crystal  functional  remark  result
oxygen adsorbed on Al(111) strained by -4%  the mean of r²SCAN and BEEF-vdW  -  Ead of O at 1/4 ML coverage -4.41 eV; adsorption energy of oxygen on increasing the coverage from 1/4 to 1/2 ML -4.41 eV; ΔE_ads(O, 1/2 → 1 ML) -4.70 eV; change in surface work function upon adsorption of 1/4 ML 0.13 eV; perpendicular stretch frequency ν⊥ of O adatoms at 1/4 ML 433 1/cm; energy to exchange the top two layers with adsorbed oxygen 0.00 eV per atom
O adsorbed on monolayer Pt on Ag/Pd(111)  HSE06 (VASP)  -  Ead of O at 1/4 ML coverage -0.802 eV; adsorption energy of oxygen on increasing the coverage from 1/4 to 1/2 ML 0.182 eV; ΔE_ads(O, 1/2 → 1 ML) 1.57 eV; change in surface work function upon adsorption of 1/4 ML -0.12 eV
oxygen adsorbed on Ag(111) strained by -1%  BEEF-vdW (Quantum ESPRESSO)  -  Ead of O at 1/4 ML coverage -0.189 eV; change in surface work function upon adsorption of 1/4 ML 1.21 eV
oxygen adsorbed on Os(0001) strained by -1%  HSE06 (our DFT code)  -  Ead of O at 1/4 ML coverage -2.36 eV; adsorption energy of oxygen on increasing the coverage from 1/4 to 1/2 ML -1.98 eV; change in surface work function upon adsorption of 1/4 ML 0.02 eV
oxygen adsorbed on Pt(111) strained by -1.3%  the mean of r²SCAN and BEEF-vdW  the structure didn't stay intact  Ead of O at 1/4 ML coverage -0.925 eV; adsorption energy of oxygen on increasing the coverage from 1/4 to 1/2 ML -0.361 eV; ΔE_ads(O, 1/2 → 1 ML) 0.874 eV; perpendicular stretch frequency ν⊥ of O adatoms at 1/4 ML 474 1/cm; energy to exchange the top two layers with adsorbed oxygen 0.00 eV per atom
oxygen adsorbed on Cu(111) strained by +5%  r²SCAN (VASP, four layers)  -  Ead of O at 1/4 ML coverage -1.95 eV; change in surface work function upon adsorption of 1/4 ML 0.97 eV; perpendicular stretch frequency ν⊥ of O adatoms at 1/4 ML 415 1/cm
O_ads on Ir(111) covered with one monolayer of Pt (strain = +8%)  PET-MAD (a learned potential)  -  Ead of O at 1/4 ML coverage -2.45 eV; adsorption energy of oxygen on increasing the coverage from 1/4 to 1/2 ML -1.85 eV; ΔE_ads(O, 1/2 → 1 ML) -0.71 eV; perpendicular stretch frequency ν⊥ of O adatoms at 1/4 ML 366 1/cm
O adsorbed on monolayer Pb on Ag(111)  PET-MAD (a learned potential)  -  Ead of O at 1/4 ML coverage -5.13 eV; adsorption energy of oxygen on increasing the coverage from 1/4 to 1/2 ML -1.81 eV; ΔE_ads(O, 1/2 → 1 ML) 0.796 eV; perpendicular stretch frequency ν⊥ of O adatoms at 1/4 ML 279 1/cm